Rh3AsP (I212121), +2.4% biaxial strain in the (100) plane
functional: PET-OMat-S (machine-learned potential)
energy relative to the unstrained cell: 14.52 meV/atom
mean in-plane stress, positive in tension: 6.246 GPa

tetragonal MgCuIn (I4mm, No. 107)
functional: DFT-LDA
remark: doubtful: it includes the strain energy of another functional's geometry
formation energy: 0.0 eV/atom

tetragonal HfSiO4 (I-4m2, No. 119)
functional: HSE
density: 3.289 g/cm³
mean distance to the nearest neighbour: 1.669 Å
lattice constant a: 8.175 Å
mean distance from the Hf site to its 4 nearest neighbours: 1.922 Å
observed: HfSiO4 (tetragonal, I41/amd): density 7 g/cm³ (298 K)

hexagonal HgO, ε_[0001] = +1.6%, uniaxial
functional: rVV10
energy relative to the unstrained cell: 0.651 meV/atom
uniaxial stress, positive in tension: 0.774 GPa

orthorhombic TiNb2Mo3 (Cmm2, No. 35), biaxial ε∥ = +1.2%, (100) plane
functional: TPSS
density of states within about 0.2 eV of the Fermi level: 1.055 states/eV per atom

hexagonal Zr2S (P63/mmc, No. 194), under uniaxial strain of +1.5% in the [0001] direction, other dimensions fixed
functional: DFT-LDA
remark: without LO-TO splitting
highest zone-center phonon frequency: 322 cm-1

orthorhombic ordered Cd0.5Mg0.5Te (Pmm2, No. 25)
functional: HSE
volume: 35 Å³/atom

AgCd2InS4 (I-42m)
functional: PET-OMat-S (machine-learned potential)
remark: without LO-TO splitting
highest zone-center phonon frequency: 293 cm-1

Ga2SnPbSe2 (R3m)
functional: DFT-LDA
remark: doubtful: the cells may differ in a second way, such as a distortion that only some of them made, so their differences needn't come from the stated change
volume: 25 Å³/atom

monoclinic Nb9Fe2Ru (C2/m, No. 12), +2% biaxial strain parallel to (001), zero out-of-plane strain
functional: GGA-PBEsol
remark: without LO-TO splitting
highest zone-center phonon frequency: 254 cm-1

tetragonal La2ZnO4 (I4/mmm, No. 139)
functional: BEEF-vdW
formation energy: -2.9 eV/atom

PtSiS (Pca21), at 10 GPa
functional: SevenNet-0+D3(BJ) (machine-learned potential)
volume: 15 Å³/atom

tetragonal YRuSi (P4/nmm, No. 129)
functional: PET-OMat-S (machine-learned potential)
bulk modulus: 98 GPa

rutile NbO2 (P42/mnm, No. 136), pressure: 2.5 GPa
functional: r²SCAN
lowest optical phonon at the zone centre (negative if imaginary): 98.91 cm⁻¹

orthorhombic IrPtCu2Al4 (Cmm2, No. 35)
functional: mBEEF
density of states within about 0.2 eV of the Fermi level: 0.266 states/eV per atom

SiGe (P3m1), +4.5% biaxial strain in the (0001) plane, other dimensions held
functional: M05-2X
calculated band gap: 2.1 eV
observed: Si0.5Ge0.5 (alloy, amorphous): optical gap 1.43 eV (film, hydrogenated a-Si,Ge:H, about 50 at.% Ge, magnetron sputtered, Tauc plot)

tetragonal RbCs2TeF (P4/mmm, No. 123)
functional: SevenNet-0 (machine-learned potential)
formation energy: -1.6 eV/atom

tetragonal SrMgPd6 (P4/mmm, No. 123)
functional: GGA-PBEsol
elastic constant C33: 145.4 GPa
elastic constant C44: 53.23 GPa
Poisson's ratio (Hill average): 0.368
longitudinal speed of sound in a polycrystal: 4.205 km/s
transverse speed of sound in a polycrystal: 1.923 km/s
elastic Debye temperature: 253.8 K

trigonal BaCo2F6 (P-31m, No. 162), ε_[11-20] = +0.8%, uniaxial
functional: r²SCAN
lowest optical phonon at the zone centre (negative if imaginary): 70.57 cm⁻¹

tetragonal Cu3Hg2In3Te8 (P-4, No. 81)
functional: r²SCAN
density: 6.439 g/cm³
mean distance to the nearest neighbour: 2.663 Å
lattice constant a: 6.302 Å
lattice constant c: 12.71 Å
mean distance from the Cu site to its 4 nearest neighbours: 2.589 Å

monoclinic CdMgZnTe3 (Cc, No. 9)
functional: PBEsol+D3
mean electron effective mass: 0.11 m_e

hexagonal Ru2Si3 (P63/mmc, No. 194)
functional: HSE
density of states within about 0.2 eV of the Fermi level: 0.396 states/eV per atom

orthorhombic ordered Ta0.25Nb0.75Mo (Pmm2, No. 25)
functional: r²SCAN
density of states within about 0.2 eV of the Fermi level: 0.958 states/eV per atom

MgB2SiO6 (R-3)
functional: MACE-MPA-0 (machine-learned potential)
lowest optical phonon at the zone centre (negative if imaginary): 267.3 cm⁻¹

wurtzite ZnSe, pressure: 2 GPa
functional: PET-OMAD-S (machine-learned potential)
elastic constant C44: 23.17 GPa
Poisson's ratio (Hill average): 0.328
longitudinal speed of sound in a polycrystal: 4.436 km/s
transverse speed of sound in a polycrystal: 2.246 km/s
elastic Debye temperature: 268.6 K
observed: ZnSe (F-43m) at ambient pressure: longitudinal speed of sound 4.37 km/s, transverse speed of sound 2.46 km/s; ZnSe (cubic, F-43m) at ambient pressure: Debye temperature 273 K (300 K); ZnSe (zinc blende, F-43m) at ambient pressure: Poisson's ratio 0.28

triclinic MnCr2Se4 (P-1, No. 2)
functional: r²SCAN
remark: doubtful
volume: 20 Å³/atom

tetragonal Pb3Sn2SeTe4 (I4mm, No. 107), ε_[100] = +2.4%, uniaxial
functional: r²SCAN
lowest optical phonon at the zone centre (negative if imaginary): -54.02 cm⁻¹

rhombohedral CdInSbTe (R3m, No. 160)
functional: GGA-PBEsol
formation energy: -0.2 eV/atom

tetragonal MoNi2Ga (P4/mmm, No. 123), in the MoNi2Al lattice
functional: DFT-LDA
calculated band gap: 0.0 eV

monoclinic SrPbC4N4S4 (C2, No. 5)
functional: r²SCAN
mean electron effective mass: 0.88 m_e

tetragonal Cs2Li4Br5Cl (I-42m, No. 121), [100], [001] shear strain component = +3.6%
functional: GGA-PBEsol
static dielectric constant: 6

monoclinic KRbMgZn2Se4 (Cm, No. 8)
functional: r2SCAN+D4
mean electron effective mass: 0.23 m_e